First-principles data

Tetrakis(ethylmethylamido)hafnium adsorbed on hydroxylated m-HfO$_2$($\bar{1}$11) (2.3 terminal OH/nm², 2.3 bridging OH/nm²) (1.31 nm² periodic slab model) was studied in transition-state theory on ωB97M-V//r²SCAN+rVV10 (remark: not checked against measurements), where its Arrhenius activation energy of molecular desorption (250 °C) equals 2.57 eV, its log10 of the rate constant of molecular desorption in s⁻¹ (150 °C) equals -5.4, its log10 of the rate constant of molecular desorption in s⁻¹ (250 °C) equals 0.5, its log10 of the rate constant of molecular desorption in s⁻¹ (350 °C) equals 4.4 and its log10 of the rate constant of molecular desorption in s⁻¹ (450 °C) equals 7.3.